Computed values

DFT (PBE) gives a 2D sheet of Bi<sub>3</sub>SbTe<sub>6</sub> (remark: doubtful: it includes the strain energy of another functional's geometry) an E<sub>form</sub> of -0.19 eV/atom. DFT-LDA gives orthorhombic Sr<sub>2</sub>HfTiO<sub>6</sub> [Amm2, no. 38] (remark: doubtful: it includes the strain energy of another functional's geometry) an E<sub>form</sub> of -3.58 eV/atom. DFT (PBEsol) gives CaPbTi2S6 [P4/mmm] an E<sub>form</sub> of -1.12 eV/atom. PET-OMAD-S (machine-learned potential) gives cubic PbSn [Pm-3m, no. 221] an E<sub>form</sub> of 0.03 eV/atom. DFT (PBE) gives MgSc2PbO6 [P-6m2] an E<sub>form</sub> of -2.35 eV/atom. DFT (PBE) gives CaZnO2 [P-4m2] an E<sub>form</sub> of -2.08 eV/atom. As measured, WS2 (P63/mmc) has a formation enthalpy of -62 kcal/mol (298 K). DFT-LDA gives orthorhombic WS<sub>2</sub> [Pmn2<sub>1</sub>, no. 31] (remark: doubtful: it includes the strain energy of another functional's geometry) an E<sub>form</sub> of -0.93 eV/atom. rev-vdW-DF2 predicts that monoclinic Pb<sub>2</sub>OF<sub>2</sub> [C2/m, no. 12] has an E<sub>form</sub> of -1.93 eV/atom. r2SCAN meta-GGA predicts that trigonal VWCO [P3m1, no. 156] (remark: doubtful: it includes the strain energy of another functional's geometry) has an E<sub>form</sub> of -0.59 eV/atom. DFT-LDA gives orthorhombic SrSnO<sub>3</sub> [Pnma, no. 62] (remark: doubtful: it includes the strain energy of another functional's geometry) an E<sub>form</sub> of -2.62 eV/atom. vdW-DF-cx gives Cu2GaInO4 [P-3m1] an E<sub>form</sub> of -1.26 eV/atom. DFT (PBE) gives tetragonal Ba<sub>3</sub>Hf<sub>2</sub>SnO<sub>9</sub> [P4/mmm, no. 123] (remark: doubtful: it includes the strain energy of another functional's geometry) an E<sub>form</sub> of -2.97 eV/atom. PET-OMat-S (machine-learned potential) predicts that InAuPdBi [F-43m] has an E<sub>form</sub> of 0.03 eV/atom. DFT (PBE) predicts that cubic CaSnO<sub>3</sub> has an E<sub>form</sub> of -2.10 eV/atom. DFT (PBE) gives Li2NbBiSe6 [R-3] (remark: doubtful: it includes the strain energy of another functional's geometry) an E<sub>form</sub> of -0.49 eV/atom. DFT (PBEsol) predicts that cubic Sr<sub>2</sub>ZrPbO<sub>6</sub> [Fm-3m, no. 225] has an E<sub>form</sub> of -2.51 eV/atom. DFT-LDA gives rhombohedral Ga<sub>2</sub>TeSe [R3m, no. 160] an E<sub>form</sub> of -0.41 eV/atom. DFT (PBEsol) predicts that cubic Sc<sub>3</sub>LuN [Pm-3m, no. 221] has an E<sub>form</sub> of -0.63 eV/atom. SCAN gives monoclinic NbWS<sub>4</sub> [Cm, no. 8] (remark: doubtful: it includes the strain energy of another functional's geometry) an E<sub>form</sub> of -0.99 eV/atom. DFT-LDA predicts that Pb2Sn2S3Se [R3m] has an E<sub>form</sub> of -0.52 eV/atom. PET-MAD-S 1.6 (machine-learned potential) predicts that hexagonal Li<sub>2</sub>TaNbAs<sub>2</sub>Cl<sub>2</sub> [P-6m2, no. 187] (remark: doubtful: it includes the strain energy of another functional's geometry) has an E<sub>form</sub> of -0.66 eV/atom. BLYP predicts that tetragonal NaLaHf<sub>2</sub>O<sub>6</sub> [I-42m, no. 121] has an E<sub>form</sub> of -3.46 eV/atom. SevenNet-0 (machine-learned potential) gives LaCdGa [P-6m2] an E<sub>form</sub> of -0.50 eV/atom. DFT (PBE) predicts that HfWO5 [Cm] (remark: doubtful: it includes the strain energy of another functional's geometry) has an E<sub>form</sub> of -2.75 eV/atom. MACE-MPA-0 (machine-learned potential) predicts that monoclinic GaTaN<sub>2</sub>O [C2/m, no. 12] has an E<sub>form</sub> of -1.10 eV/atom. PET-OMat-S (machine-learned potential) gives MnSn [P4/mmm] an E<sub>form</sub> of 0.22 eV/atom. DFT (PBE) predicts that rhombohedral AlIn<sub>3</sub>O<sub>6</sub> [R3, no. 146] has an E<sub>form</sub> of -1.88 eV/atom. MACE-MPA-0 (machine-learned potential) gives trigonal BaSr<sub>2</sub>Hf<sub>3</sub>O<sub>9</sub> [P-3m1, no. 164] an E<sub>form</sub> of -3.52 eV/atom. DFT (PBEsol) gives HfGeSi2O8 [Pm] (remark: doubtful: it includes the strain energy of another functional's geometry) an E<sub>form</sub> of -2.65 eV/atom. r2SCAN meta-GGA gives hexagonal TaMoCN [P-6, no. 174] an E<sub>form</sub> of -0.56 eV/atom. DFT (PBEsol) gives FeNiB2 [Pmc21] an E<sub>form</sub> of -0.41 eV/atom. DFT-LDA predicts that orthorhombic Zn<sub>5</sub>S<sub>2</sub>SeTe<sub>2</sub> [C222<sub>1</sub>, no. 20] has an E<sub>form</sub> of -0.64 eV/atom.